Computed values

rev-vdW-DF2 predicts that AlI₂(ads) → AlI(ads) + I(ads) on Al/Cu-terminated θ-CuAl₂(101) (remark: this method missed its lab check) has an activation barrier from the adsorbed reactant of 0.24 eV. ωB97M-V//ωB97X-D3(BJ) predicts that the reaction Hf(N(CH₃)₂)4(g) + SiHCl₃(g) → Hf(N(CH₃)₂)3(SiCl₃)(g) + HN(CH₃)₂(g) (remark: not checked against measurements; the saddle lies below the separated products) has an activation enthalpy at 298 K (from separated reactants, singlet path) of 45.9 kJ/mol. transition-state theory on r2SCAN+rVV10 gives the reaction Si-O + CH3OH → Si-OCH3 + H-O of one molecule with one Si-O bond in organosilicate glass (SiCOH) with CH3/Si = 1 (Si₂₂C₂₂O₃₃H₆₆ model) (one representative site, d(Si–O) = 1.63 Å, ∠Si–O–Si = 130°, attacked Si bound to 3 O + 1 C, leaving O to 2 Si) (remark: not checked against measurements; the glass is a bond-switching model; may be several orders of magnitude too high; no tunnelling or back reaction) a log10 of the rate constant in s⁻¹ (once the molecule is beside the bond, 25 °C) of -18.4 and a log10 of the rate per bond in s⁻¹ (in equilibrium with the gas at 1 bar, 25 °C) of -19.5. hybrid DFT (HSE06) gives the Y_Hf-V_O complex in monoclinic hafnia (O sublattice position coordinated by 3 Hf atoms, mean separation 2.08 Å, total spin magnetization 0 μB (charge state -1), 1 μB (charge state -2)) (remark: the pair isn't bound at some charges; from an extrapolated curve; such values missed their lab check) a relaxation energy (charge -2, from the geometry of charge -1) of 0.71 eV and a Huang Rhys factor (charge -2, from the geometry of charge -1) of 17. r2SCAN+rVV10 predicts that a C atom (bonded to H, C and Co, and to 2 Rh of the surface) of intact adsorbed dicobalt hexacarbonyl tert-butylacetylene on Rh(111) (clean surface) (adsorbed at a surface density of 1.01 × 10¹⁴ per cm²) (remark: partly dissociated, with a bond stretched by over 18%; at best metastable, as a reacted form is lower) has a bond length C-H of 1.15 Å, a bond length C-C of 1.40 Å, a bond length C-Co of 2.19 Å, a shortest bond length C-Rh (to the surface) of 2.01 Å, a longest bond length C-Rh (to the surface) of 2.15 Å and a height above the adsorbate-free surface's top heavy atom of 1.7 Å. r2SCAN+rVV10 gives a free-standing (-111) film of 8 cation layers cut from monoclinic (P21/c) Hf0.5Zr0.5O2 (Hf and Zr in alternate planes, with 4 × (O replaced by 2 F) on each face per 44 Å² cell) (remark: not checked against measurements) an effective coordination number in cation layer 1 (counted from the surface, mean of both faces) of 6.65, an effective coordination number in cation layer 2 (counted from the surface, mean of both faces) of 6.8, an effective coordination number in cation layer 3 (counted from the surface, mean of both faces) of 6.7 and an effective coordination number in cation layer 4 (counted from the surface, mean of both faces) of 6.7. RPBE//r2SCAN+rVV10 gives the reaction Sc* + DME(g) → Sc(DME)* (DME = 1,2-dimethoxyethane) at a top Sc atom (originally bonded to 5 F) on ScF₃(100) at its fivefold site (surface unit cell of 1.62 nm²) (remark: not checked against measurements; includes a rearrangement of the surface) a reaction energy of the ligand's uptake of -0.35 eV. r2SCAN ΔSCF on r2SCAN+rVV10 geometries gives a Cl atom (in ClZr; bonded to Zr) of the adsorbed product of the step O-H* + (O)2ZrCl2* → (O)3ZrCl* + HCl (earlier: ZrCl4 binds at O-H and loses Cl as HCl, then the grafted group loses Cl as HCl to another O-H) on hydroxylated α-Al2O3(0001), with 15.3 bridging OH per nm² (coverage 0.73 per nm²) (remark: not checked against measurements; the product may have lower forms) a core-level Cl 2p3/2 binding-energy shift (relative to Cl bonded to Zr in gaseous ZrCl4) of -3.16 eV, an initial-state part of the Cl 2p3/2 shift (relative to Cl bonded to Zr in gaseous ZrCl4) of -2.56 eV and a final-state (screening) part of the Cl 2p3/2 shift (relative to Cl bonded to Zr in gaseous ZrCl4) of -0.60 eV. DFT (r2SCAN) gives interstitial N at the threading screw (c-type) dislocation in AlN (P63mc) (Burgers vector [0001], line along [0001], lowest core structure found, one defect per 10.0 Å of line) a distance of its best site from the core's centre (charge -1) of 1.0 Å and an excess Voronoi volume of its best site in the clean core (charge -1) of 11.5 %. r2SCAN+rVV10//rev-vdW-DF2 gives the dissociation of adsorbed IrF₆ into adsorbed IrF₅ and F on B-precovered Ir(211) (3.7 B atoms per nm²) (1.09 nm² surface supercell) (remark: the same calculation in rev-vdW-DF2 missed its lab check on clean surfaces' barriers; further bonds break past the saddle) an activation barrier from the adsorbed reactant of 0.16 eV and an energy of the transition state relative to the gas-phase reactant of -4.45 eV. PBEsol on HSE06 geometries gives Si-site Al next to Si-site vanadium in 4H-silicon carbide (4H polytype, charge -1, spin 1/2, on the hexagonal site of Si and the quasi-cubic site of Si, about Cs symmetry, nucleus: Si with 4 C at 1.85 to 1.90 Å, 3.11 Å from the atom with the most spin, mean of 2 alike) a net spin on the atom (in its Voronoi cell) of 0.011 electrons. transition-state theory on r2SCAN+rVV10 predicts that one Co adatom on adsorbate-free wurtzite ZnO(101̄0) (remark: this method missed its lab check on barriers; functionals disagree on its spin) has a rate per path of hopping in the second easiest direction (25 °C) of 1.4e-08 s⁻¹, a rate per path of hopping in the second easiest direction (100 °C) of 0.00018 s⁻¹, a rate per path of hopping in the second easiest direction (250 °C) of 9.1 s⁻¹ and a rate per path of hopping in the second easiest direction (400 °C) of 3700 s⁻¹. DFT (r2SCAN) predicts that indium impurity at the (112̄4)[11̄00] symmetric tilt boundary in hexagonal close-packed ruthenium (0.65 nm² per solute atom) (remark: not checked against measurements; the host has moments that may be an artifact) has a free-surface segregation energy from a substitutional site in bulk Ru (negative if bound) (solute at its most stable site on either fracture surface) of -3.00 eV. hybrid DFT (HSE06) gives C on O's site next to Nb on Zr's site in monoclinic ZrO2 (P21/c) (charge -2, spin 1/2, on the O site with 4 Zr at a mean 2.21 Å, about C1 symmetry, nucleus: O with 2 Zr at 2.05 to 2.12 Å and 1 Nb at 2.10 Å, 2.1 Å from the atom with the most spin) a principal ¹⁷O hyperfine value (smallest in size) of -1.25 MHz, a principal ¹⁷O hyperfine value (middle in size) of 6.15 MHz, a principal ¹⁷O hyperfine value (largest in size) of 6.72 MHz and a core-polarization part of the isotropic ¹⁷O hyperfine coupling of 0.69 MHz. r2SCAN ΔSCF on r2SCAN+rVV10 geometries gives an Al atom (in C2H6Al; bonded to 2 C, and to 3 Cu of the surface) of the adsorbed product of the step AlHMe2 → AlMe2* + H* on Cu(111) (clean surface) (adsorbed at a surface density of 1.14 × 10¹⁴ per cm²) (remark: its lab check passed, but had no case like this; its calibration, in a metal, may not carry over; the product may have lower forms) a core-level Al 2p3/2 binding energy (from the Fermi level, calibrated to one measured line) of 72.46 eV. HSE06 on r2SCAN geometries predicts that Ti-substituted GaN (P63mc, Ga-site dopant fraction 6.25%, dopant concentration 2.7×10²¹ cm⁻³) (neutral-dopant supercell, cell held at the pristine r2SCAN lattice, mirror-only site symmetry, spin-orbit coupling omitted) (remark: not checked against measurements; another form is close in energy, and other methods may prefer it) has a share of the conduction band edge on Ti of 0.6 % and a spin splitting of the conduction band edge (minority minus majority) of 0.014 eV.